DFT results

AlSiCN (Pmc21)
functional: r2SCAN
crystallographic density Dx: 3.24 g/cc
energy above the lowest-energy combination of other phases: 20 meV/atom
atomisation energy per atom: 6.11 eV per atom

AlRh2Ca2 (Immm, orthorhombic)
functional: r2SCAN
crystallographic density Dx: 5.09 g/cc
energy above the lowest-energy combination of other phases: 5 meV/atom
atomisation energy per atom: 4.40 eV per atom
density of states at the Fermi level: 0.42 per eV per atom

Cu4LaCa2 (R-3m, rhombohedral)
functional: r2SCAN+rVV10
crystallographic density Dx: 4.72 g/cc
energy above the lowest-energy combination of other phases: 19 meV/atom
atomisation energy per atom: 3.70 eV per atom
density of states at the Fermi level: 0.69 per eV per atom

Cu10Pt13Na10Cs2 (C2/m, monoclinic)
functional: r2SCAN
crystallographic density Dx: 9.16 g/cc
energy above the lowest-energy combination of other phases: 46 meV/atom
atomisation energy per atom: 3.80 eV per atom
density of states at the Fermi level: 0.28 per eV per atom

chalcopyrite GaCuTe2 (I-42d, tetragonal)
functional: r2SCAN+rVV10
crystallographic density Dx: 6.00 g/cc
energy above the lowest-energy combination of other phases: -33 meV/atom
atomisation energy per atom: 3.36 eV per atom
experiment: density = 5.99 g/cm³ (chalcopyrite), cohesive energy = 3.239 eV per atom (heat of atomization)

RhNi15Mg8O24 (Cm, monoclinic)
functional: r2SCAN+U
crystallographic density Dx: 5.79 g/cc

Ca4Ge2S3 (P63/mmc, hexagonal)
functional: r2SCAN+rVV10
crystallographic density Dx: 3.20 g/cc
energy above the lowest-energy combination of other phases: 25 meV/atom
atomisation energy per atom: 4.74 eV per atom

Cu6AgO8 (Pmn21, orthorhombic)
functional: r2SCAN
crystallographic density Dx: 5.81 g/cc
energy above the lowest-energy combination of other phases: 47 meV/atom
atomisation energy per atom: 3.87 eV per atom
density of states at the Fermi level: 0.20 per eV per atom

Cd2Sr6As2S5 (R-3m, rhombohedral)
functional: r2SCAN
crystallographic density Dx: 4.33 g/cc
energy above the lowest-energy combination of other phases: 10 meV/atom
atomisation energy per atom: 4.12 eV per atom

Bi2Pd15Ca3 (P63/mmc, hexagonal)
functional: BEEF-vdW
crystallographic density Dx: 9.73 g/cc
energy above the lowest-energy combination of other phases: 20 meV/atom
density of states at the Fermi level: 0.46 per eV per atom

Cs2Ta2Te3S3 (Amm2)
functional: r2SCAN+rVV10
crystallographic density Dx: 5.86 g/cc
energy above the lowest-energy combination of other phases: 70 meV/atom
atomisation energy per atom: 4.55 eV per atom
density of states at the Fermi level: 0.32 per eV per atom

FeAgO3 (Pnma, orthorhombic)
functional: r2SCAN+U
crystallographic density Dx: 6.14 g/cc
energy above the lowest-energy combination of other phases: 59 meV/atom

Al2GaCsSb2Se2 (I-4m2, tetragonal)
functional: r2SCAN+rVV10
crystallographic density Dx: 4.65 g/cc
energy above the lowest-energy combination of other phases: 93 meV/atom
atomisation energy per atom: 3.49 eV per atom

MoO3-II (P21/m, monoclinic)
functional: optB86b-vdW
crystallographic density Dx: 4.68 g/cc
energy above the lowest-energy combination of other phases: 24 meV/atom
experiment: MoO3 (Pnma): density = 4.7 g/cm³ (given as relative density)

ordered RhIn0.8Al0.2 (C2/m, monoclinic)
functional: r2SCAN+rVV10
crystallographic density Dx: 10.60 g/cc
energy above the lowest-energy combination of other phases: 41 meV/atom
atomisation energy per atom: 4.96 eV per atom
density of states at the Fermi level: 0.34 per eV per atom

Sr2ScInO4F2 (P21/c)
functional: r2SCAN
crystallographic density Dx: 5.18 g/cc
energy above the lowest-energy combination of other phases: 125 meV/atom
atomisation energy per atom: 5.51 eV per atom